tetragonal strontium titanium oxide [No. 140], osmium atom occupying a titanium lattice site (OsTi), spin-polarized, total moment 2 μB at charge state +2 and 3 μB at charge state +1 by r²SCAN (remark: depends on the cell's size; may include a distortion of the host itself; this method missed its lab check) → transition level ε(2+/1+) measured from the VBM 0.86 eV, transition level ε(2+/1+) measured down from the CBM 1.44 eV